gaseous MoOBr, name: bromooxomolybdenum by ωB97M-V//ωB97X-D3(BJ) -> Mo 5s character of the orbital vacated on vertical ionization 39 %, Mo 4d character of the orbital vacated on vertical ionization 34 %, O 2p character of the orbital vacated on vertical ionization 17 %, proportion of the orbital losing an electron on vertical ionization that is not described by the free atoms' occupied shells 8 %, rms radius of the orbital vacated by ionization without geometry relaxation 1.6 Å
gaseous Mo(dmae), name: (2-dimethylaminoethoxo)molybdenum by ωB97M-V//ωB97X-D3(BJ) -> Mo 5s character of the orbital vacated on vertical ionization 59 %, Mo 4d character of the orbital vacated on vertical ionization 21 %, N 2p character of the orbital vacated on vertical ionization 8 %, proportion of the orbital losing an electron on vertical ionization that is not described by the free atoms' occupied shells 7 %, rms radius of the orbital vacated by ionization without geometry relaxation 2.0 Å
gaseous Mo(PMe3), name: (trimethylphosphine)molybdenum by ωB97M-V//ωB97X-D3(BJ) (remark: a ground state's spin is unsure) -> Mo 5s character of the orbital vacated on vertical ionization 59 %, Mo 4d character of the orbital vacated on vertical ionization 13 %, P 3p character of the orbital vacated on vertical ionization 9 %, P 3s character of the orbital vacated on vertical ionization 6 %, proportion of the orbital losing an electron on vertical ionization that is not described by the free atoms' occupied shells 10 %, rms radius of the orbital vacated by ionization without geometry relaxation 2.2 Å